## BaCuO2 (space group P3_121)
mBEEF results
density of states within about 0.4 eV of the Fermi level: 0.514 states/eV per atom

## Y3IrAl3SnGe (space group P3), neutral Al vacancy, 27-atom cell
r2SCAN+SOC results
density of states within about 0.4 eV of the Fermi level: 0.315 states/eV per atom

## Y2AuIn8 (space group Cmmm), Au(Y)^{0}, 33-atom supercell
DFT (r2SCAN) results
density of states within about 0.4 eV of the Fermi level: 0.378 states/eV per atom

## V3MnIr4 (space group Cmmm), Cu(Ir) (site 2 of 2), 1 out of 16
r2SCAN+rVV10 results
remark: doubtful
density of states within about 0.4 eV of the Fermi level: 0.727 states/eV per atom
spin polarisation near the Fermi level: -21.01 %
net spin moment of the cell: 1.513 μB
largest spin moment on one atom: 3.401 μB

## Ti3Ta3Ge4 (space group C2), As(Ge) (site 2 of 3), 1 out of 12
r2SCAN+SOC results
density of states within about 0.4 eV of the Fermi level: 0.349 states/eV per atom

## Ta5W2VC8 (space group Cm), neutral C vacancy (next to 3 Ta and 3 W), 48-atom cell
mBEEF results
density of states within about 0.4 eV of the Fermi level: 0.349 states/eV per atom

## Rh8Al (space group I4/mmm), neutral B interstitial, 27-atom cell
DFT (r2SCAN) results
density of states within about 0.4 eV of the Fermi level: 1.212 states/eV per atom

## MgLaPdSi2 (space group I-4m2), Sn(Si), 1 out of 10
optB88-vdW results
density of states within about 0.4 eV of the Fermi level: 0.257 states/eV per atom

## Ag4Al3 (space group R3), neutral Ag vacancy (site 1 of 2), 28-atom cell
hybrid DFT (HSE06) results
density of states within about 0.4 eV of the Fermi level: 0.264 states/eV per atom

## Ca4Zn3In (space group I4/mmm), neutral Ca vacancy, 32-atom cell
DFT-PBEsol results
remark: doubtful
density of states within about 0.4 eV of the Fermi level: 0.664 states/eV per atom

## Mg3RuPd2In3 (space group P-62m)
optB88-vdW results
density of states within about 0.4 eV of the Fermi level: 0.425 states/eV per atom

## Si7C3Ge4 (space group P1), Ga(Si) (site 6 of 7), 1 out of 14
DFT-PBEsol results
density of states within about 0.4 eV of the Fermi level: 0.100 states/eV per atom

## La6RuPt2Pd (space group R3), H(i)^{0}, 30-atom supercell
optB88-vdW results
density of states within about 0.4 eV of the Fermi level: 0.796 states/eV per atom

## ZrTi3Zn8 (space group P3m1), neutral Zn vacancy (site 1 of 4), 36-atom cell
hybrid DFT (HSE06) results
density of states within about 0.4 eV of the Fermi level: 0.361 states/eV per atom
spin polarisation near the Fermi level: -4.40 %
net spin moment of the cell: 17.92 μB
largest spin moment on one atom: 1.501 μB

## Pd2Sn (space group Pnma), In substituting for Sn, 1 in 8
DFT (LDA) results
density of states within about 0.4 eV of the Fermi level: 0.344 states/eV per atom

## AuAl (space group Pnma), Tl(Al), with 6.25% thallium
hybrid DFT (HSE06) results
density of states within about 0.4 eV of the Fermi level: 0.209 states/eV per atom